Simulation summary

* Ta₈Rh (I4/mmm): r2SCAN net moment 0.00 μB/atom
* Zn₁₆Al₁₅SbO₁₆N₁₆ (Cm): r²SCANh net moment 0.00 μB/atom
* GeSi₂As₃ (C2/m): optB86b-vdW net moment 0.00 μB/atom
* Ca₃Ga₂N₄ (C2/c): HSE06 net moment 0.00 μB/atom
* Ag₂GeTe₂Se (Cmc2₁): HSE06+D3 net moment 0.00 μB/atom
* LiGaS2 (Pna21): r²SCAN+rVV10 net moment 0.00 μB/atom
* HoSc(BO₃)₂ (R3̄): HSE06 (remark: 4f moments left out) net moment 0.00 μB/atom
* Tl₄Nb₄O₁₃ (F4̄3m): r²SCAN+rVV10 net moment 0.10 μB/atom
* Ca2BiVO6 (Cmc21): r2SCAN net moment 0.00 μB/atom
* SrAu₂Zn₄ (Pnma): r2SCAN net moment 0.00 μB/atom
* WCr (Cmmm): r2SCAN net moment 0.00 μB/atom
* CuGaTeS (I2₁2₁2₁): r²SCAN+rVV10 net moment 0.00 μB/atom
* Sr₂Al₂O₅ (Ima2): r²SCAN+rVV10 net moment 0.00 μB/atom
* Gd₂HfS₅ (Pnma): r2SCAN net moment 0.00 μB/atom
* TlIn26P27 (F-43m): r²SCAN+rVV10 net moment 0.00 μB/atom
* Er5P4Se (Immm): r2SCAN (remark: 4f moments left out) net moment 0.00 μB/atom